Compound & Space group & Case & Method & Remark & Result & experiment \\
\hline
half-Heusler MnPdSb & F$\bar{4}$3m & - & r²SCAN & - & lowest Γ-point phonon frequency excluding acoustic modes (imaginary reported as negative) 160.0 cm^-1 & - \\
15R-zinc monosulfide & R3m & - & HSE & - & calculated E$_g$^dir 3.428 eV & ZnS (β, zincblende, F-43m): band gap = 3.84 eV \\
ordered Sn$_{0.25}$Si$_{0.75}$O$_2$ & C2 & - & SevenNet-0 (machine-learned potential) & - & lowest Γ-point phonon frequency excluding acoustic modes (imaginary reported as negative) 67.14 cm^-1 & - \\
K2PbCuBr6 & Fm-3m & - & PET-OMat-S (machine-learned potential) & - & compression modulus 25 GPa & - \\
NaKMnF$_4$ & I4mm & - & vdW-DF & - & largest local spin magnetic moment μ$_{spin}$ 4.592 μ_B & - \\
GeBi$_2$SeTe$_3$ & - & nanosheet & HSE & - & calculated electronic band gap 0.37 eV & - \\
AgCu$_2$Sn & Pmn2$_1$ & - & LDA & - & calculated electronic band gap 0.00 eV & - \\
ZrSnS$_2$Se$_2$ & P$\bar{3}$m1 & - & WC & - & calculated electronic band gap 0.28 eV & - \\
CoBi$_2$Te$_4$ & R$\bar{3}$m & - & rev-vdW-DF2 & - & average volume per atom 29.0 Å³/atom & - \\
CaCu5-type GdCo$_5$ & - & - & GGA-PBEsol & - & density of electronic states g(E) within roughly 0.2 eV on either side of the Fermi level 1.633 states/eV per atom; degree of spin polarisation around E$_F$ -74.73 %; largest local spin magnetic moment μ$_{spin}$ 6.649 μ_B & - \\
tritin tetranitride (Sn$_3$N$_4$) & I$\bar{4}$3d & - & PET-MAD-S 1.6 (machine-learned potential) & - & average volume per atom 15.0 Å³/atom & - \\
Ge$_5$Si & Imm2 & - & GFN1-xTB (tight binding) & without LO-TO splitting & highest optical phonon frequency at Γ 312 cm^-1 & - \\
rhombohedral Cs2RhCl3I3 & R3m & - & GGA-PBE & - & net spin moment 0.10 μB per atom & - \\
SnPb2S3 & I4/mmm & +1.5% uniaxial strain along [001] & SCAN & - & elastic strain energy 2.369 meV/atom; σ$_{uniaxial}$ (tensile > 0) 1.952 GPa & - \\
In2GaAs2Sb & P-3m1 & -2.4% biaxial strain in the (0001) plane & GGA-PBE & - & lattice parameter along the a axis 3.901 Å; lattice parameter c 10.73 Å; ρ$_{calc}$ 6.702 g cm⁻³; mean nearest-neighbour distance 2.817 Å; shortest Ga–X distance (X in the first shell) 2.715 Å; maximum first-shell Ga–neighbour separation r$_{max}$ 2.715 Å & - \\
WC & P63mc & - & TPSS & - & density of electronic states g(E) within roughly 0.4 eV on either side of the Fermi level 0.488 states/eV per atom & - \\